formula	space group	system	functional	remark	⁶⁷Zn isotropic hyperfine interaction A_iso [MHz]	axial component (A∥ − A_iso)/2 of the ⁶⁷Zn hyperfine tensor [MHz]
IGZO	P2/m	Li_Zn-Mg_Zn associate, Ga and Zn ordered in rows, charge +1, spin 1, about Cs symmetry, nucleus: Zn with 4 O at 1.96 to 2.04 Å, 2.04 Å from the atom with the most spin, mean of 2 alike	r²SCAN on HSE06 geometries	the isotropic part lacks core polarization	-7.11	-0.56
α-aluminum oxide	-	C_O-Zn_Al associate, charge -1, spin 1, about C1 symmetry, nucleus: Zn with 4 O at 1.95 to 2.16 Å and 1 C at 2.14 Å, part of the defect, 2.14 Å from the atom with the most spin	r²SCAN on HSE06 geometries	the isotropic part lacks core polarization	29.1	5.36
wurtzite zinc oxide	P63mc	Al_Zn-Cu_Zn associate, charge +1, spin 1/2, about Cs symmetry, nucleus: Zn with 4 O at 1.97 to 1.99 Å, 3.18 Å from the atom with the most spin, mean of 2 alike	DD-PBE0 on HSE06 geometries	the isotropic part lacks core polarization	-1.66	-0.20